DFT results

MACE-MPA-0 (machine-learned potential) run on Al3NiPt (P3m1), +1.6% uniaxial strain along [1-100], other dimensions held finished: strain energy = 2.633 meV atom⁻¹, σ (uniaxial, tension positive) = 3.419 GPa
PET-OMat-S (machine-learned potential) run on HfSiC2 (R3m) (remark: doubtful: the cell is unstable against strain in DFT) finished: bulk modulus = 159 GPa
DFT-PBE run on VMgSrO4 (I4mm), at 15 GPa finished: density of states within about 0.2 eV of the Fermi energy = 0.296 states/eV per atom, spin polarisation near the Fermi level = 82.64 %, highest spin moment of any atom = 0.579 μB
PET-OMat-S (machine-learned potential) run on ScLiK2Cl6 (Fm-3m) finished: enthalpy of formation = -2.2 eV atom⁻¹
HSE06@PBE run on CdLiPO4 (I-4), +0.8% biaxial strain in the (110) plane finished: calculated min. direct gap = 5.395 eV
DFT-PBEsol run on WSnO5 (Cc), at 2 GPa (remark: doubtful) finished: harmonic mean of the directional hole effective masses = 5.747 mₑ
DFT-PBEsol run on TiBr3 (titanium tribromide), 2D form, -0.75% uniaxial strain along a shortest lattice vector finished: net spin moment = 0.2 μB per atom
DFT-PBEsol run on HfZrGe2O8 (C222) finished: density = 6.074 g/cm3, nearest-neighbor distance averaged over all atoms = 1.930 angstrom, unit-cell edge length a = 5.397 angstrom, unit-cell parameter b = 10.19 angstrom, c-axis lattice parameter = 5.397 angstrom, average Ge-site bond length (6 nearest neighbors) = 1.928 angstrom